{"formula": "Ti2HfPb3O9", "sg": "No. 65", "case": "under 2 GPa pressure", "xc": "PBEsol", "remark": "doubtful", "hole effective mass mh* harmonically averaged over directions [m_e]": 0.442}